First-principles data

1. an interstitial O2 molecule in amorphous In-Ga-Zn oxide (In:Ga:Zn = 2:1:1), charge -2, as a peroxide ion, with O bonded to Zn at 2.07 Å, In at 2.27 Å, and O bonded to Ga at 1.99 Å, In at 2.25 Å: r2SCAN (remark: a learned potential made the glass) O–O bond length 1.487 Å, highest harmonic vibrational frequency of the defect atoms (host fixed) 864 1/cm, Bader charge averaged over those O atoms -0.71 e